According to r2SCAN, tetragonal trilithium arsenate [I-42m, No. 121] (remark: doubtful) has a mh* (harmonic average over directions) of 6.887 m_0.
At the mTASK level, tetragonal B7NP6 [I-4m2, No. 119] shows a mh* (harmonic average over directions) of 0.275 m_0.
At the PBEsol level, monoclinic InAlO3 [P21/m, No. 11] (remark: doubtful) shows a mh* (harmonic average over directions) of 1.659 m_0.
According to r²SCAN+D3(BJ)-ATM, rhombohedral Ca2In4SO7 [R3m, No. 160] has a mh* (harmonic average over directions) of 0.975 m_0.
At the r²SCAN+rVV10 level, Cu2TiBr6 [R-3] (remark: doubtful) shows a mh* (harmonic average over directions) of 1.100 m_0.
According to rVV10, monoclinic HfPt2Se5Te [Cm, No. 8] (remark: doubtful: the gap is so narrow that the bands may be inverted) has a mh* (harmonic average over directions) of 0.626 m_0.
According to PBEsol, Cu2InAlO4 [C2/m] (remark: doubtful) has a mh* (harmonic average over directions) of 3.116 m_0.
According to MGGAC, monoclinic K2CaSn2S4 [C2/m, No. 12] has a mh* (harmonic average over directions) of 0.904 m_0.
According to MS0, monoclinic Sn2TeSe5S [Cm, No. 8] has a mh* (harmonic average over directions) of 0.656 m_0.
At the PBEsol level, tetragonal magnesium germanium nitride [I-42d, No. 122] shows a mh* (harmonic average over directions) of 0.532 m_0, a Hill-averaged shear modulus GH of 78.63 GPa, an E_VRH of 201.9 GPa, an elastic stiffness constant C11 of 243.9 GPa and an elastic stiffness constant C12 of 100.1 GPa.
At the r2SCAN level, FrGe2F5 [I4/mmm] shows a mh* (harmonic average over directions) of 0.600 m_0.
According to HSE06, Ca2Sn3PbTe6 [C2] (remark: doubtful) has a mh* (harmonic average over directions) of 0.128 m_0.